Calculated properties

When O interstitial in an amorphous Ga-Zn mixed oxide (Ga:Zn = 1:1 by moles of metal) (charge 0, as a peroxide ion, with O bonded to Ga at 1.93 Å, Zn at 2.02 Å, and O bonded to Zn at 1.96 Å, Zn at 1.96 Å) is calculated with DFT-r2SCAN (remark: a learned potential made the glass), the O–O bond distance is 1.475 Å, the highest harmonic wavenumber of the defect with the host atoms frozen is 892 cm^-1 and the average net Bader charge on that O is -0.72 e.